Formula	Symmetry	Case	Functional	E_f [eV]
orthorhombic K2Zn3Se4	Ibam	V_Se⁰, Se-rich	r2SCAN+rVV10	2.90
hexagonal Mg3Pt	P6_3/mmc	V_Pt⁰, Pt-rich	DFT-r2SCAN	2.99
tetragonal Fe3Ni4Ga	I4/mmm	V_Ni⁰, Ni-rich	DFT-r2SCAN	1.65
monoclinic BaY4Si5O17	P2_1/m	V_O⁰, O-rich	DFT-r2SCAN	5.81
orthorhombic HfZr2N2	Immm	V_N⁰, N-rich	DFT-r2SCAN	4.03
monoclinic Cu2In2SeS3	C2	V_S⁰, S-rich	DFT-r2SCAN	2.21
Ti6Ga2N	P4/mmm	neutral N vacancy, N-rich	DFT-r2SCAN	4.06
monoclinic Cs2SiSe4	C2/m	V_Se⁰, Se-rich	DFT-r2SCAN	0.36